| crystal | space group | case | method | remark | result |
|---|---|---|---|---|---|
| germanium | - | vanadium at an interstitial site, at the measured lattice, charge +2, spin 3/2, about Td symmetry, nucleus: Ge with 4 Ge at 2.44 Å, 5.02 Å from the atom with the most spin, mean of 4 alike | PBEsol on HSE06 geometries | - | net spin on the atom (in its Voronoi cell) 0.014 electrons |
| monoclinic hafnium oxide | #14 | H–Ca defect pair (Hᵢ–Ca_{Hf}), charge 0, spin 1/2, about C1 symmetry, nucleus: Hf with 7 O at 2.07 to 2.16 Å, 2.07 Å from the atom with the most spin | HSE06 | this charge is never the stable one | net spin on the atom (in its Voronoi cell) -0.018 electrons; net s spin on the atom (in its PAW sphere) -0.001 electrons; net p spin on the atom (in its PAW sphere) -0.001 electrons; net d spin on the atom (in its PAW sphere) -0.018 electrons |
| diamond cubic Si | Fd-3m | In on Si's site next to interstitial Cr, charge +1, spin 2, about Cs symmetry, nucleus: Cr with 9 Si at 2.52 to 2.85 Å and 1 In at 2.61 Å, part of the defect and with the most spin | PBEsol on HSE06 geometries | - | net spin on the atom (in its Voronoi cell) 3.103 electrons |
| gallium nitride | - | Pt incorporated on the Ga sublattice (Pt_{Ga}), charge +1, spin 1, about Cs symmetry, nucleus: Pt with 4 N at 1.99 to 2.11 Å, part of the defect and with the most spin | HSE06 | the ground state is unsure | net spin on the atom (in its Voronoi cell) 0.907 electrons; net s spin on the atom (in its PAW sphere) -0.005 electrons; net p spin on the atom (in its PAW sphere) 0.037 electrons; net d spin on the atom (in its PAW sphere) 0.742 electrons |